We ran PBE+U on KCa$_{2}$V$_{3}$O$_{10}$ (potassium calcium vanadium oxide) (P4/mmm, no. 123) and found that its volume per atom is 13 Å3/atom.
We ran PET-MAD-S 1.6 (machine-learned potential) on CuBiTe$_{2}$ (copper bismuth telluride) (R3m, no. 160) and found that its elastic stiffness constant C$_{11}$ is 33.58 GPa, its elastic stiffness constant C$_{12}$ is 45.33 GPa, its elastic stiffness constant C$_{13}$ is 33.79 GPa, its elastic stiffness constant C$_{33}$ is 65.38 GPa and its elastic stiffness constant C$_{44}$ is -68.58 GPa.
We ran PBE on In$_{2}$GaAlN$_{4}$ (indium gallium aluminum nitride) (Cm, no. 8) and found that its average electron effective mass is 0.11 m₀.
When Suzuki phase Li$_{6}$MgF$_{8}$ ((110) in-plane biaxial strain of +2%) is calculated with PBEsol+D3 (remark: doubtful), the orientationally averaged effective hole mass (harmonic average) is 3.089 m₀.